First-principles data

Within HISS, an O vacancy with added N near the interface of amorphous SiO2 on amorphous InGaZnO4 (model 2) (0.5 Å into the amorphous InGaZnO4 from interface 2) (remark: one site in one model; a metastable level in HSE06; the same calculation in HSE06 missed its lab check) is found to have a thermodynamic transition level ε(+1/0) relative to the valence band maximum of amorphous InGaZnO₄ of 1.89 eV and a thermodynamic transition level ε(0/-1) relative to the valence band maximum of amorphous InGaZnO₄ of 2.09 eV.
interstitial O atom in the vicinity of the a-Al₂O₃/a-InGaZnO₄ interface (on the a-InGaZnO₄ side, 1.5 Å from interface 1, bonds: 1 O at charge +2, 1 Al and 1 Ga at charge -2) was studied in r²SCAN (remark: one site in one model; one charge is only metastable; the glass itself may hold the carrier; includes a wider rearrangement of the stack; the defect moves or rebonds away from this site; not converged with the cell's size; its depth differs with its charge; the same calculation in HSE06 missed its lab check), where its thermodynamic transition level ε(-1/-2) relative to the valence band maximum of amorphous InGaZnO₄ equals -0.93 eV.
Sn_Ga-H complex near the a-HfO₂/a-InGaZnO₄ interface (in the amorphous InGaZnO₄, 6.2 Å away from interface 1) was studied in r²SCAN (remark: one site in one model; one charge is only metastable; the glass itself may hold the carrier; the same calculation in HSE06 missed its lab check), where its thermodynamic transition level ε(+2/0) relative to the valence band maximum of amorphous InGaZnO₄ equals 2.06 eV and its thermodynamic transition level ε(+1/0) relative to the valence band maximum of amorphous InGaZnO₄ equals 1.58 eV.